BaNiSn$_2$ (R$\bar{3}$m, No. 166)
functional: r2SCAN+rVV10
density of states within about 0.2 eV of the Fermi energy: 0.410 states/eV per atom
Fermi velocity averaged over the Fermi surface: 6.029 10⁵ m/s

NbNiSi$_2$ (P4/nmm, No. 129), (1 0 0) surface, 7.1 Å thin film
functional: TM
net magnetic moment μ: 0.00 Bohr magnetons per atom

stannite Cu$_2$HgSnSe$_4$, Al$_\text{Sn}$ center, substitution level 1/4
functional: PBEsol
calculated energy separation between the highest filled and lowest empty states: 0.000 eV

Na5HF4 (C2/m)
functional: r²SCAN
ΔE$_f$: -2.45 eV atom⁻¹